First-principles data

* orthorhombic CaBr2·2H2O [#60]: r2SCAN+rVV10 net magnetic moment 0.00 μB per atom
* (001)-oriented monoclinic HgIn2Te2 surface [#11]: r2SCAN+rVV10 work function 4.45 eV
* tetragonal ordered AgIn0.5Ga0.5S2 [#82]: Boltzmann equation in r2SCAN+rVV10 share of the lattice thermal conductivity that is tunnelling between modes at 300 K by the Boltzmann equation in r2SCAN 16.58 %, ratio of the best direction's lattice thermal conductivity to the worst's at 300 K by the Boltzmann equation in r2SCAN 1.20, lattice thermal conductivity in its worst direction at 300 K by the Boltzmann equation in r2SCAN 0.60 W/(m K), mean width of the phonons, as a share of their frequency, at 300 K by the Boltzmann equation in r2SCAN 3.75 %, mean lattice thermal conductivity at 300 K by the Boltzmann equation in r2SCAN 0.68 W/(m K)
* rhombohedral Au2BaSr2 [#148]: r²SCAN net magnetic moment 0.00 μB per atom
* tetragonal La2O5Re [#87]: HSE06 formation energy -2.89 eV per atom
* (20-1)-oriented monoclinic Mn3O4Rb2 surface [#15]: r²SCAN surface energy 0.61 J/m²
* monoclinic NiSc3Si3 [#12]: r²SCAN density 3.95 g/cm³, energy above competing phases -1 meV/atom, cohesive energy 5.28 eV/atom, states at Fermi level 0.47 per eV per atom
* orthorhombic CoFeSm [#74]: r²SCAN mean ε2 of the transitions between bands from 800 to 2500 nm 39.5, mean absorption of a small sphere in water from 700 to 1350 nm 4.1 μm² per μm³, mean absorption of a small sphere in water from 400 to 700 nm 12.5 μm² per μm³
* monoclinic ordered CdSiAs1.5P0.5 [#5]: r2SCAN, of the electrons alone, at long wavelengths birefringence 0.034, refractive index 3.300
* Li4Ni3Ti3Sb2O16 [C2], temperature: 300, grain: 50: Boltzmann equation in r2SCAN+U (remark: without scattering by spins) mean lattice thermal conductivity at 300 K by the Boltzmann equation in r2SCAN+U 6.90 W/(m K), lattice thermal conductivity in its worst direction at 300 K by the Boltzmann equation in r2SCAN+U 5.10 W/(m K), ratio of the best direction's lattice thermal conductivity to the worst's at 300 K by the Boltzmann equation in r2SCAN+U 1.67, mean lattice thermal conductivity in r2SCAN+U at 300 K in grains of 50 nm 3.7 W/(m K)
* orthorhombic GdInO3, temperature: 300: Boltzmann equation in r2SCAN mean width of the phonons, as a share of their frequency, at 300 K by the Boltzmann equation in r2SCAN 7.17 %, share of the lattice thermal conductivity that is tunnelling between modes at 300 K by the Boltzmann equation in r2SCAN 30.80 %
* alpha-Li3Sb: r²SCAN net magnetic moment 0.00 μB per atom